r²SCAN on r²SCAN+rVV10 geometries predicts that a slab model of the orthorhombic Pca21 ZrO2 (101) surface (free-standing, 8 cation layers) (polar axis ∥ c, double-sided H2O adsorption at 3 per 37 Å² per face) (remark: the same calculation in r2SCAN+rVV10 missed its lab check; includes the effect of the field from its faces' net charge; it may have no barrier to the lower form; only metastable) has an integral adsorption energy per H2O, starting from the uncovered film (negative for exothermic uptake) of -1.435 eV.
r²SCAN+rVV10 gives an unsupported (112) nanosheet comprising 8 cationic layers of t-Hf0.5Zr0.5O2 (P42/nmc) (cations ordered in alternating Hf and Zr planes, 3 H2O added to each face of the 37 Å² surface cell, Miller indices for a 3.6 × 3.6 × 5.2 Å cell) (remark: this method missed its lab check; it may have no barrier to the lower form; rough, as the bare film leaves this phase; only metastable) an integral adsorption energy per H2O, starting from the uncovered film (negative for exothermic uptake) of -1.535 eV.
r²SCAN on r²SCAN+rVV10 geometries predicts that a slab model of the orthorhombic Pca21 HfO2 (001) surface (free-standing, 6 cation layers) (polar axis [001], 2 H2O added to each side of the 26 Å² surface cell, positive and negative refer to the as-cut polarization) (remark: the same calculation in r2SCAN+rVV10 missed its lab check; the film left that phase as it relaxed, and what it became depends on the search; rough, as the bare film leaves this phase) has an integral adsorption energy per H2O, starting from the uncovered film (negative for exothermic uptake) of -1.408 eV.